{"formula": "SrAs₂S₆", "sg": "P3̄1m", "xc": "PET-OMAD-S (machine-learned potential)", "E_form [eV atom⁻¹]": -0.3}
{"formula": "ordered Ba₂HgAs₀.₅P₁.₅", "sg": "P1", "xc": "SevenNet-0 (machine-learned potential)", "remark": "doubtful: it relaxed to a cell whose proportions differ from the given one's by over 8%", "E_form [eV atom⁻¹]": -0.9}
{"formula": "Mg2MnGaN4", "sg": "Pmn21", "xc": "WC", "remark": "doubtful: it includes the strain energy of another functional's geometry", "E_form [eV atom⁻¹]": -0.7}
{"formula": "MnIrCl₆", "sg": "C2", "xc": "r²SCAN+rVV10", "E_form [eV atom⁻¹]": -1.1}
{"formula": "La₄Y₄Sc", "sg": "I4/mmm", "xc": "PBEsol", "E_form [eV atom⁻¹]": 0.0}
{"formula": "Hf₂Ir", "sg": "Fd3̄m", "xc": "r²SCAN+SOC", "remark": "doubtful: it includes the strain energy of another functional's geometry", "E_form [eV atom⁻¹]": -0.8}
{"formula": "NiCuAl4", "sg": "P-3m1", "xc": "r²SCAN", "E_form [eV atom⁻¹]": -0.2}
{"formula": "V₈N", "sg": "P4₂/mnm", "xc": "r²SCAN+D3(BJ)", "E_form [eV atom⁻¹]": -0.4}